DFT results

| Formula | Space group | Theory | Least vertical distance from the electrons' band to the next, near its edge, in HSE06, up to 5 eV [eV] |
|---|---|---|---|
| Ca₃MgCdO₅ | P1 | DFT-HSE06 | 2.30 |